* V9Re4 (R-3m): PET-OMat-S (machine-learned potential) bulk modulus B 231 GPa
* Sn$_2$CuSb$_3$ (Cc), P = 2 GPa: PET-OMat-S (machine-learned potential) average volume per atom 31.4 Å³/atom
* C5FeSe5 (C2/c): DFT-LDA hole eff. mass (directional harmonic avg.) 1.174 m_0
* Bi$_4$ScY$_3$O$_{12}$ (Pm): rev-vdW-DF2 (remark: doubtful: it includes the strain energy of another functional's geometry) formation enthalpy -2.45 eV/atom
* SnGeSTe (Pm), +1.5% uniaxial deformation along [010]: vdW-DF-C09 (remark: doubtful) electron effective mass 0.28 m_0
* RaCrS2 (P4/nmm): HISS net magnetization 1.00 μB per atom
* In$_2$Ni$_3$AgZr$_2$ (P-4m2), +1.5% uniaxial deformation along [001]: DFT-LDA near-Fermi-level density of states (DOS, window half-width ≈ 0.2 eV) 0.678 states/eV per atom
* Ni$_5$Rh$_4$Ru (P3m1), +2.25% (0001) biaxial strain: DFT-LDA (remark: doubtful) net magnetization 0.32 μB per atom